Calculated properties

Zn3HgSSeTe2 (space group Cm); Stillinger-Weber (force field); aggregate shear-wave velocity VS 2.071 km/s; Debye temperature from elastic constants 233.2 K